Computed values

When tetragonal ordered Ba0.25Ca0.75Se in P4/mmm is calculated with r2SCAN, the r2SCAN gap without SOC is 2.35 eV.
When orthorhombic ordered MgSe0.75S0.25 in Pmn21 is calculated with r²SCAN+rVV10, the n(Se 4p) per atom summed over filled states is 5.4, the band center ε_4p − E_VBM of occupied Se states is -1.28 eV, the n(S 3p) per atom summed over filled states is 5.5 and the band center ε_3p − E_VBM of occupied S states is -1.80 eV.
When monoclinic ordered In0.5Al0.5I2 in P21/m is calculated with r²SCAN+rVV10 shifted to the HSE06 gap, the direct-transition absorption onset at α = 1 × 10⁴ cm⁻¹ is 3.83 eV, the calculated optical absorption onset relative to E_g is 0.37 eV, the direct-transition absorption onset at α = 10 × 10⁴ cm⁻¹ is 4.08 eV, the absorption coefficient at 589 nm from direct transitions is 0.00 per μm and the ideal PCE at 0.5 μm absorber thickness (direct transitions only) is 0.3 %.
When rhombohedral CsLaSeS in R3m is calculated with r²SCAN+rVV10, the calculated direct band gap is 2.80 eV.
We ran r2SCAN on orthorhombic titanium ruthenium antimonide Ti5Ru6Sb in Immm and found that its ω_p is 2.59 eV, its root-mean-square Fermi velocity is 4.18 ×10⁵ m/s, its resistivity–mean free path product (ρλ) is 31.7 ×10⁻¹⁶ Ω m², its lowest plasma frequency ω_p is 2.31 eV, its maximum Drude plasma frequency is 3.02 eV and its product of bulk resistivity and mean free path (ρ_0λ) along the optimal axis is 24.6 ×10⁻¹⁶ Ω m².
We ran r2SCAN on tetragonal Pd-Au compound PdAu3 in I4/mmm and found that its main component V_zz of the EFG tensor at Pd is -0.53 ×10²¹ V/m², its EFG asymmetry parameter η at the Pd site is 0.00, its Pd quadrupolar coupling magnitude is 8.52 MHz and its max. NQR freq. (Pd) is 2.56 MHz.
When monoclinic Ca6TeSe5 in C2/m is calculated with r²SCAN+rVV10 shifted to the HSE06 gap, the direct-transition absorption onset at α = 1 × 10⁴ cm⁻¹ is 3.50 eV, the calculated optical absorption onset relative to E_g is 0.74 eV, the direct-transition absorption onset at α = 10 × 10⁴ cm⁻¹ is 3.92 eV, the absorption coefficient at 589 nm from direct transitions is 0.00 per μm and the ideal PCE at 0.5 μm absorber thickness (direct transitions only) is 1.1 %.
We ran r2SCAN on tetragonal Ti-Pd-Al compound Ti3Pd12Al in P4/mmm and found that its main component V_zz of the EFG tensor at Al is 0.07 ×10²¹ V/m², its EFG asymmetry parameter η at the Al site is 0.00, its Al quadrupolar coupling magnitude is 0.258 MHz and its max. NQR freq. (Al) is 0.077 MHz.